Calculations on ZnSnP2(110) on Si(100), coincidence cell 4 with r2SCAN+rVV10 yield a separation work of 1.70 J/m², a d_min (film–substrate) of 2.24 Å and a dipole potential step across the interface of 0.113 eV. Calculations on a film of PdCoO2 on Si(100) with r2SCAN yield an interfacial energy of -4.73 J/m². With r2SCAN+rVV10 with HSE06 band edges, we obtain for NiAs(10-11) deposited on perovskite CaSnO3(010) (remark: this method failed a lab check: a barrier's change between two metals on one substrate) an n-type Schottky barrier of 1.17 eV and a p-type Schottky barrier of 3.04 eV. With r2SCAN+rVV10, we obtain for R-3m KErTe2(0001) on R-3m RbTmO2(10-14) a separation work of 0.464 J/m², a d_min (film–substrate) of 2.55 Å and a dipole potential step across the interface of -0.687 eV. Calculations on ZrSi2(021) deposited on BiS2(110) with r2SCAN+rVV10 with HSE06 band edges (remark: this method failed a lab check: a barrier's change between two metals on one substrate) yield an n-type Schottky barrier of 0.0911 eV and a p-type Schottky barrier of 1.34 eV. With r2SCAN+rVV10, we obtain for Ta(110)/Hf-terminated orthorhombic perovskite-type SrHfO3(010) an interface distance d_int of 2.23 Å. With r2SCAN+rVV10 with HSE06 band edges, we obtain for RbNdSe2(10-11) covered by CdSnP2(110) (remark: 4f levels left out) a valence band lineup (CdSnP2 measured from RbNdSe2) of 0.891 eV and a conduction band lineup (CdSnP2 measured from RbNdSe2) of -0.419 eV. With r2SCAN+rVV10, we obtain for Na(110)/N-terminated antiperovskite-type Ti3AlN(111) an ideal work of separation (W_sep) of 1.27 J/m², an adhesion energy W_ad (capped at twice the metal's surface energy) of 0.526 J/m², an equilibrium wetting angle θ_eq of 0 degrees and an interface distance d_int of 1.86 Å. With r2SCAN+rVV10 with HSE06 band edges, we obtain for Fm-3m PbS(111) on P-421m BaSe3(100) a valence band lineup (PbS measured from BaSe3) of 0.665 eV and a conduction band lineup (PbS measured from BaSe3) of -0.750 eV. With r2SCAN+rVV10, we obtain for monoclinic ScHf5N6 [C2/m, No. 12] a DFT (r2SCAN+rVV10) work of adhesion to the magnesium (0001) surface of 1.32 J/m². With r2SCAN+rVV10, we obtain for Au(001)/X1 oxyorthosilicate-type La2SiO5(100) (remark: this method failed a lab check: a work of adhesion's change between two substrates) an ideal work of separation (W_sep) of 0.830 J/m², an adhesion energy W_ad (capped at twice the metal's surface energy) of 0.828 J/m² and an equilibrium wetting angle θ_eq of 114 degrees. With r2SCAN+rVV10 with HSE06 band edges, we obtain for PrOBr(001) covered by Bi2Se3(0001) (remark: 4f levels left out) a valence band lineup (Bi2Se3 measured from PrOBr) of 1.96 eV and a conduction band lineup (Bi2Se3 measured from PrOBr) of -3.19 eV. Calculations on In(110) on ZrSiSe(001), coincidence cell 2 with r2SCAN+rVV10 yield a separation work of 0.519 J/m², a d_min (film–substrate) of 2.92 Å and a contact potential V_c of -0.971 eV. Calculations on I41/amd CaCrO4(110) on P63mc ZnO(10-10) with r2SCAN+rVV10 with HSE06 band edges yield a valence band lineup (CaCrO4 measured from ZnO) of -1.43 eV and a conduction band lineup (CaCrO4 measured from ZnO) of -0.391 eV. With r2SCAN+rVV10, we obtain for CaWN3 [C2/m] a DFT (r2SCAN+rVV10) work of adhesion to the copper (001) surface of 1.48 J/m², a γ_int with Cu(001) (r²SCAN+rVV10) of 1.50 J/m² and a r2SCAN+rVV10 wetting ratio with Cu(001) of 0.36. Calculations on CaF2(110) covered by GaSb(110) with r2SCAN+rVV10 with HSE06 band edges yield a valence band lineup (GaSb measured from CaF2) of 5.65 eV and a conduction band lineup (GaSb measured from CaF2) of -3.22 eV. With r2SCAN+rVV10 with HSE06 band edges, we obtain for Ta3AlC2(0001) deposited on Rb2HgO2(001) (remark: this method failed a lab check: a barrier's change between two metals on one substrate) an n-type Schottky barrier of 2.64 eV and a p-type Schottky barrier of 0.749 eV. With r2SCAN+rVV10 with HSE06 band edges, we obtain for Au(110) deposited on BiInO3(010), coincidence cell 2 (remark: this method failed a lab check: a barrier's change between two metals on one substrate) an n-type Schottky barrier of 1.90 eV and a p-type Schottky barrier of 1.93 eV. With r2SCAN+rVV10 with HSE06 band edges, we obtain for Cmcm LaRh(010) on F-43m CdS(100), fit 2 (remark: this method failed a lab check: a barrier's change between two metals on one substrate) an n-type Schottky barrier of -0.145 eV and a p-type Schottky barrier of 2.26 eV. With r2SCAN+rVV10, we obtain for NaLuS2(10-14) on tetragonal BaTiO3(100) a separation work of 1.67 J/m², a d_min (film–substrate) of 2.37 Å and a dipole potential step across the interface of 0.134 eV. Calculations on InP(111)A covered by Rb2O(111), coincidence cell 3 with r2SCAN+rVV10 with HSE06 band edges yield a valence band lineup (Rb2O measured from InP) of 0.122 eV and a conduction band lineup (Rb2O measured from InP) of 1.49 eV. Calculations on Pm-3m PdCu3(100) on I4/mmm BaO2(001) with r2SCAN+rVV10 (remark: this method failed a lab check: work of separation) yield a separation work of 2.05 J/m². With r2SCAN+rVV10, we obtain for P63/mmc InGaO3(0001) on I4/mmm Bi2O2Se(112) a separation work of 0.990 J/m², a d_min (film–substrate) of 1.88 Å and a dipole potential step across the interface of 0.778 eV. With a dielectric-dependent hybrid with spin–orbit coupling, we obtain for the β-Al0.5In0.25Ga1.25O3/β-(AlxIn1−x)2O3 (x = 0.75) interface, (010) orientation, at the in-plane lattice constant of β-Ga2O3 a conduction band lineup (β-Al1.5In0.5O3 measured from β-Al0.5In0.25Ga1.25O3) of 0.573 eV, a calculated bandgap of β-Al0.5In0.25Ga1.25O3 of 5.17 eV and a calculated bandgap of β-Al1.5In0.5O3 of 6.08 eV. With r2SCAN+rVV10 with HSE06 band edges, we obtain for cubic TaN(100) deposited on tetragonal HfO2(001) (remark: this method failed a lab check: a barrier's change between two metals on one substrate) an n-type Schottky barrier of 1.17 eV and a p-type Schottky barrier of 5.14 eV. Calculations on F-43m ErNiSb(110) on Pnma BaCu2S2(100) with r2SCAN+rVV10 with HSE06 band edges (remark: 4f levels left out) yield a valence band lineup (ErNiSb measured from BaCu2S2) of 0.861 eV and a conduction band lineup (ErNiSb measured from BaCu2S2) of -0.774 eV. With r2SCAN+rVV10, we obtain for TaRuSb(110) on BiSe2(100) a separation work of 2.45 J/m², a d_min (film–substrate) of 2.51 Å and a dipole potential step across the interface of -0.572 eV. With r2SCAN+rVV10, we obtain for TaO2(110) on Cs2PtC2(10-10) a d_min (film–substrate) of 2.93 Å and a dipole potential step across the interface of 2.47 eV. Calculations on Zr(10-10) on NiAs(10-11) with r2SCAN+rVV10 yield a separation work of 4.11 J/m², a d_min (film–substrate) of 2.43 Å and a contact potential V_c of -0.950 eV. With r2SCAN+rVV10, we obtain for NiSi3P4(102) on tetragonal ZrO2(100) a separation work of 1.57 J/m², a d_min (film–substrate) of 1.67 Å and a dipole potential step across the interface of 3.04 eV. Calculations on AlAs/In0.5Al0.5As on AlAs(001) with HSE06 with spin–orbit coupling yield a conduction band lineup (In0.5Al0.5As measured from AlAs) of -0.0336 eV, a valence band lineup (AlAs measured from In0.5Al0.5As) of -0.437 eV, a calculated bandgap of AlAs of 1.99 eV and a calculated bandgap of In0.5Al0.5As of 1.52 eV. With r2SCAN+rVV10, we obtain for ZrSiSe(001) on VNi3(001), coincidence cell 2 a separation work of 1.88 J/m², a d_min (film–substrate) of 2.27 Å and a contact potential V_c of 0.256 eV.